LAK + a wind-force scattering model predicts that the migration of a substitutional Zr impurity atom into a neighboring V_Rh in Rh [Fm-3m, cubic] (2.69 Å jump with fractional vector 0, 0.5, 0.5) (remark: the same calculation in r2SCAN missed its lab check; its sign is often wrong in transition metals) has an electron-wind coefficient K, the wind's effective charge times the resistivity (negative if pushed along the electron flow) (current along the jump) of 60 μΩ cm. r2SCAN + a wind-force scattering model predicts that the migration of a substitutional Ni impurity atom into a neighboring V_Cu in Cu [Fm-3m, cubic] (2.53 Å jump with fractional vector 0, 0.5, 0.5) (remark: this method missed its lab check) has an electron-wind coefficient K, the wind's effective charge times the resistivity (negative if pushed along the electron flow) (current along the jump) of -162 μΩ cm.